Simulation summary

Q: What does r2SCAN give for H interstitial at the (10-12) twin boundary in WC-type TaN (one solute atom per 0.69 nm²) (remark: not checked against measurements)?
A: The E$_{seg}$,min (bulk interstitial reference in TaN, negative = bound) is -1.31 eV.